Task: estimate the r2SCAN+D3(BJ) result for a two-dimensional structure of RhPoAt in C2/m, No. 12 (2-layer slab).
Answer: energy of cleavage 0.39 J m-2

Q: What does GGA-PBEsol give for NbRh(010) in P2₁/m, No. 11 (film thickness 11.4 Å)?
A: The work function φ is 4.57 eV.

Task: estimate the GGA-PBEsol result for Ta₃VPd₄ in I4mm, No. 107.
Answer: volume 15.6 Å³ per atom

Task: estimate the optPBE-vdW result for FrZnBi(112̄0) in P6̄m2, No. 187 (film thickness 4.7 Å) (remark: doubtful: it includes the strain energy of another functional's geometry).
Answer: specific surface energy 0.28 J m-2